Simulation summary

hcp Re, (112̄0) face, 11.0-Å-thick slab
functional: DFT (PBEsol)
D(E) averaged from about 0.2 eV below to about 0.2 eV above EF: 0.830 states/eV per atom